Q: What does PBEsol give for Hf2ZrTiO8 [Pmm2] (+2% biaxial strain in the (001) plane)?
A: The atomic volume is 19.6 Å³ per atom.

Task: estimate the PBE result for monoclinic TaPtS₄ [P2/m, monoclinic] (remark: doubtful: it includes the strain energy of another functional's geometry).
Answer: heat of formation -0.61 eV/atom

Q: What does PBE give for WC-type VN (external pressure of 9 GPa)?
A: The computed energy gap is 0.00 eV.
Experimentally, VN (NaCl type, Fm-3m) at ambient pressure has a band gap of 0 eV (a metal, no gap).

Q: What does PBEsol give for RuNiCu2 [Pmm2] (remark: doubtful: it includes the strain energy of another functional's geometry)?
A: The heat of formation is 0.19 eV/atom.